First-principles data

A pair made of sulfur incorporated on the oxygen sublattice and interstitial hydrogen in monoclinic gallium oxide (O sublattice position coordinated by 3 Ga atoms, mean separation 1.91 Å, total spin magnetization 1 μB (charge state +2), 0 μB (charge state +1)) was studied in r²SCAN (remark: one charge is never the lowest (negative U); the pair isn't bound at some charges; from an extrapolated curve; such barriers missed their lab check, and real ones can be far lower), where its Marcus capture barrier (electron capture at charge +2) equals 1.45 eV.

A pair made of nitrogen incorporated on the oxygen sublattice and a zinc-site vacancy in zinc oxide (ZnO) (net magnetization 1 μB (q = 0), 2 μB (q = -1), metastable geometry for q = 0) was studied in HISS (remark: one charge is never the lowest (negative U); may be a broken-symmetry spin state; such barriers missed their lab check, and real ones can be far lower), where its Marcus capture barrier (electron capture at charge 0) equals 0.36 eV and its Marcus capture barrier (hole capture at charge -1) equals 0.02 eV.

Interstitial nitrogen in HZO (HfZrO₄) in Pc (net magnetization 0 μB (q = +3), 1 μB (q = +2), metastable geometry for q = +3) was studied in r²SCAN (remark: a lower electronic state was found; such barriers missed their lab check, and real ones can be far lower), where its Marcus capture barrier (electron capture at charge +3) equals 1.68 eV.

Sn on Hf's site next to Ta on Hf's site in monoclinic HfO2 in P21/c (net spin 0 μB at charge +1 and 1 μB at charge 0, in a metastable form at charge 0) was studied in HSE06 (remark: one charge is never the lowest (negative U); such barriers missed their lab check, and real ones can be far lower), where its Marcus capture barrier (electron capture at charge +1) equals 0.02 eV.

Within HISS, a pair made of carbon incorporated on the silicon sublattice and germanium incorporated on the silicon sublattice in beta-silicon nitride (net magnetization 0 μB (q = -2), 1 μB (q = -3), metastable geometry for q = -2) (remark: one charge is never the lowest (negative U); other motions may carry the capture; one vibration describes it poorly; the carrier changes its orbital on the way; from an extrapolated curve; such barriers missed their lab check, and real ones can be far lower) is found to have a Marcus capture barrier (hole capture at charge -3) of 0.89 eV.

A pair made of silicon incorporated on the aluminum sublattice and interstitial hydrogen in alpha-alumina (net magnetization 0 μB (q = +2), 1 μB (q = +1)) was studied in r²SCAN (remark: it has rearranged away from the named sites; one charge is never the lowest (negative U); the pair isn't bound at some charges; other motions may carry the capture; one vibration describes it poorly; from an extrapolated curve; such barriers missed their lab check, and real ones can be far lower), where its Marcus capture barrier (hole capture at charge +1) equals 0.03 eV.

Within r²SCAN, an oxygen divacancy in α-quartz silica (net magnetization 1 μB (q = +3), 0 μB (q = +2), metastable geometry for q = +2) (remark: one charge is never the lowest (negative U); an unsure charge correction; one vibration describes it poorly; such barriers missed their lab check, and real ones can be far lower) is found to have a Marcus capture barrier (electron capture at charge +3) of 1.17 eV, a classical capture barrier from the configuration-coordinate curves (hole capture at charge +2) of 0.14 eV and a Marcus capture barrier (hole capture at charge +2) of 0.13 eV.

Within r²SCAN, a pair made of substitutional platinum and substitutional tellurium in silicon (Si) (net magnetization 1 μB (q = +1), 0 μB (q = 0)) (remark: the spin is unsure; such barriers missed their lab check, and real ones can be far lower) is found to have a Marcus capture barrier (electron capture at charge +1) of 0.06 eV and a Marcus capture barrier (hole capture at charge 0) of 0.15 eV.

Molybdenum incorporated on the cadmium sublattice in cadmium telluride (CdTe) (net magnetization 2 μB (q = +2), 3 μB (q = +1)) was studied in r²SCAN (remark: such barriers missed their lab check, and real ones can be far lower), where its Marcus capture barrier (electron capture at charge +2) equals 0.20 eV and its Marcus capture barrier (hole capture at charge +1) equals 0.00 eV.

Cobalt incorporated on the aluminum sublattice in aluminum nitride (AlN) (net magnetization 4 μB (q = 0), 3 μB (q = -1)) was studied in HSE06 (remark: such barriers missed their lab check, and real ones can be far lower), where its Marcus capture barrier (hole capture at charge -1) equals 0.79 eV.

Mg on C's site next to interstitial H in C in Fd-3m (net spin 2 μB at charge +1 and 1 μB at charge 0) was studied in HSE06 (remark: such barriers missed their lab check, and real ones can be far lower), where its Marcus capture barrier (hole capture at charge 0) equals 1.39 eV.

Within r²SCAN, a pair made of carbon incorporated on the silicon sublattice and interstitial hydrogen in zinc blende SiGe (chemically ordered alloy, total spin moment of 0 μ_B in the +1 charge state and 1 μ_B in the 0 charge state) (remark: the same atoms are lower as another defect; other motions may carry the capture; one charge would lose its carrier to a band; such barriers missed their lab check, and real ones can be far lower) is found to have a Marcus capture barrier (electron capture at charge +1) of 1.56 eV.